DFT results

Task: estimate the r²SCAN+SOC result for electrons in SrTi(BO3)2 in R-3.
Answer: Seebeck coefficient at 300 K and a carrier concentration of 1e+18 cm⁻³ -689 uV/K, Seebeck coefficient at 300 K and a carrier concentration of 1e+19 cm⁻³ -491 uV/K, Seebeck coefficient at 300 K and a carrier concentration of 1e+20 cm⁻³ -296 uV/K and Seebeck coefficient at 300 K and a carrier concentration of 1e+21 cm⁻³ -126 uV/K

Task: estimate the DFT (r2SCAN) result for HoMoB4 in Pbam.
Answer: ε_inf 30.5, ε_ionic 5.95, RI 5.53, birefringence Δn 0.494, sub-gap reflectivity R 0.481 and electronic polarisability 13.6 Å³ per formula unit

Q: What does HSE06+SOC give for n-type conduction in GeAs₄Se₈ in F4̄3m, no. 216?
A: The Seebeck coefficient at 600 K and a carrier concentration of 1e+18 cm⁻³ is -509 uV/K, the Seebeck coefficient at 600 K and a carrier concentration of 1e+19 cm⁻³ is -314 uV/K, the Seebeck coefficient at 600 K and a carrier concentration of 1e+20 cm⁻³ is -143 uV/K and the Seebeck coefficient at 600 K and a carrier concentration of 1e+21 cm⁻³ is -37 uV/K.

Task: estimate the r²SCAN+SOC result for p-type carriers in mercury(I) tellurite in Pma2, no. 28.
Answer: Seebeck coefficient at 900 K and a carrier concentration of 1e+18 cm⁻³ 648 uV/K, Seebeck coefficient at 900 K and a carrier concentration of 1e+19 cm⁻³ 451 uV/K, Seebeck coefficient at 900 K and a carrier concentration of 1e+20 cm⁻³ 257 uV/K and Seebeck coefficient at 900 K and a carrier concentration of 1e+21 cm⁻³ 97 uV/K

Task: estimate the r²SCAN+U result for CuNi9O10 in P-1 (at 600 K).
Answer: median phonon MFP for thermal transport 17 nm, κ-weighted median phonon speed 3.5 km s⁻¹ and median phonon lifetime (heat-carrying modes) 4.1 ps

Task: estimate the r²SCAN+SOC result for p-type carriers in ZnK₂Te₂ in Ibam, no. 72.
Answer: Seebeck coefficient at 600 K and a carrier concentration of 1e+18 cm⁻³ 669 uV/K, Seebeck coefficient at 600 K and a carrier concentration of 1e+19 cm⁻³ 471 uV/K, Seebeck coefficient at 600 K and a carrier concentration of 1e+20 cm⁻³ 278 uV/K and Seebeck coefficient at 600 K and a carrier concentration of 1e+21 cm⁻³ 105 uV/K

Task: estimate the r²SCAN+SOC result for p-type carriers in YTlS₂ in R3̄m, no. 166.
Answer: Seebeck coefficient at 600 K and a carrier concentration of 1e+18 cm⁻³ 468 uV/K, Seebeck coefficient at 600 K and a carrier concentration of 1e+19 cm⁻³ 274 uV/K and Seebeck coefficient at 600 K and a carrier concentration of 1e+20 cm⁻³ 110 uV/K

Q: What does r²SCAN+rVV10 and r²SCAN give for CuGa2AsTe2 in I-4m2?
A: The frequency of the most intense IR-active phonon is 244 1/cm, the band strength A of the most intense IR absorption is 389 km/mol, the summed IR intensity ΣI_IR is 802 km/mol and the ω_LO,max is 262 1/cm.